Calculated properties

ordered Na2S0.5Se0.5 (Amm2), in the Ag4SSe lattice | PW91 | harmonic average of the effective mass of holes over crystal directions 0.621 m_0